Computed values

According to LDA, TaAu₃S₂Te₂ (Cmm2, No. 35) (-2.4% biaxial strain in the (010) plane) has a theoretical smallest direct gap of 1.007 eV.

At the PET-OMAD-S (machine-learned potential) level, Si6C5Ge (Cm) (+1.2% biaxial strain in the (001) plane) shows an energy relative to the unstrained cell of 4.300 meV/atom and a mean in-plane stress, positive in tension of 4.802 GPa.